Crystal	Case	Theory	Remark	Core-level Al 2p3/2 binding energy (from the vacuum level of the adsorbate-free surface, calibrated to one measured line) [eV]
Al2O3 (amorphous, 7.2 surface F per nm²)	surface Al atom (bonded to F and 3 O, and to O of the adsorbate; 1.5 Å below the adsorbate-free surface's top heavy atom) beside intact adsorbed acetylacetone (enol), surface coverage 0.90 nm⁻²	PBEsol ΔSCF on r2SCAN+rVV10 geometries	its lab check passed, but had no case like this; one small patch, and a learned potential made the glass; the surface is metastable, as it has a lower form; its calibration, in a metal, may not carry over	81.39